Calculated properties

| formula | case | functional | remark | effective coordination number of O | mean bond length of O [Å] |
|---|---|---|---|---|---|
| polar orthorhombic (Pca21) Hf0.5Zr0.5O2 with Si on 6.25% of the cation sites | clamped to the polar phase's (001) plane at -1% biaxial strain, in its own lowest orientation, one quasi-random Hf15Zr15Si2O64 cell | r²SCAN+rVV10 | - | 3.1 | 2.081 |
| antipolar orthorhombic (Pbca) Hf0.5Zr0.5O2 doped with 6.25 cat.% Ga, charge-compensated by oxygen vacancies on 1.56% of the O sites | clamped to the polar phase's (001) plane at -1% biaxial strain, in its own lowest orientation, one quasi-random Hf15Zr15Ga2O63 cell | r²SCAN+rVV10 | - | 3.4 | 2.121 |
| vacancy-compensated Pb-doped Pca2₁ Hf0.5Zr0.5O2, Pb on 3.12% of cation sites and vacancies on 1.56% of O sites | stress-free, one quasi-random Zr16Hf15PbO63 cell | r²SCAN+rVV10 | - | 3.4 | 2.137 |
| polar orthorhombic (Pca21) HfO2 with Y on 6.25% of the cation sites and Nb on 6.25% of the cation sites | stress-free, one quasi-random Hf28Y2Nb2O64 cell | r²SCAN+rVV10 | - | 3.4 | 2.128 |
| vacancy-compensated Mg-doped Pca2₁ Hf0.5Zr0.5O2, Mg on 3.12% of cation sites and vacancies on 1.56% of O sites | (001) film at 0% biaxial strain, one quasi-random Zr16Hf15MgO63 cell | r²SCAN+rVV10 | - | 3.4 | 2.134 |
| vacancy-compensated Ga-doped Pca2₁ Hf0.5Zr0.5O2, Ga on 12.5% of cation sites and vacancies on 3.12% of O sites | (001) film at +2% biaxial strain, one quasi-random Hf14Zr14Ga4O62 cell | r²SCAN+rVV10 | the polar phase is strongly distorted | 3.1 | 2.106 |
| Bi:Hf0.5Zr0.5O2 in the non-polar Pbcn phase, with Bi on 12.5% of cation sites and compensating V_O on 3.12% of O sites | stress-free, one quasi-random Hf14Zr14Bi4O62 cell | r²SCAN+rVV10 | - | 2.8 | 2.097 |
| vacancy-compensated Ca-doped Pca2₁ Hf0.5Zr0.5O2, Ca on 6.25% of cation sites and vacancies on 3.12% of O sites | (111) film at +2% biaxial strain, one quasi-random Hf15Zr15Ca2O62 cell | r²SCAN+rVV10 | - | 3.3 | 2.145 |